First-principles data

crystal; system; method; shortest bond from adsorbate Mo to surface Rh [Å]; shortest bond from adsorbate F to surface Rh [Å]; largest Δr(Mo–F) upon adsorption [Å]
Rh(111) with adsorbed MoF6 and no other surface species or termination layer; coverage 1.01 per nm², intact; r2SCAN+rVV10; 2.28; 2.05; 0.269